Simulation summary

Q: What does LAK on r²SCAN geometries give for an In atom (bonded to 6 O at 2.12 to 2.25 Å) in amorphous In-Zn mixed oxide with a molar In-to-Zn ratio of 2:1 (quenched, defect-free, sample ID 8) (remark: such values missed their lab check, which had only other elements; a learned potential made the glass)?
A: The ¹¹⁵In NMR quadrupolar coupling parameter C_Q is 118 MHz.

Q: What does r²SCAN with semicore states give for an In atom (bonded to 6 O at 2.09 to 2.35 Å) in amorphous In-Zn mixed oxide with a molar In-to-Zn ratio of 5:1 (quenched, defect-free, sample ID 7) (remark: such values missed their lab check, which had only other elements; a learned potential made the glass)?
A: The ¹¹⁵In NMR quadrupolar coupling parameter C_Q is -182 MHz.

Q: What does r²SCAN with semicore states give for an In atom (bonded to 6 O at 2.04 to 2.38 Å) in amorphous In-Ga mixed oxide with a molar In-to-Ga ratio of 2:1 (quenched, defect-free, sample ID 8) (remark: such values missed their lab check, which had only other elements; a learned potential made the glass; the sign means little, as η is near 1)?
A: The ¹¹⁵In NMR quadrupolar coupling parameter C_Q is 234 MHz.

Q: What does LAK on r²SCAN geometries give for an In atom (bonded to 4 O; 3.94 Å from the defect) at an O vacancy with one H 3.2 Å away (charge -1; as H on metal; the missing O was bonded to 4 In; the metals nearest to the vacant site are In at 1.8 Å, In at 1.8 Å, In at 2.4 Å, In at 3.8 Å and In at 3.8 Å) in amorphous In-Ga oxide (In:Ga = 3:1) (remark: such values missed their lab check, which had only other elements; a learned potential made the glass; metals trap two of the electrons, and in HSE06 such forms are almost never as stable as charge +1)?
A: The ¹¹⁵In NMR quadrupolar coupling parameter C_Q is -179 MHz.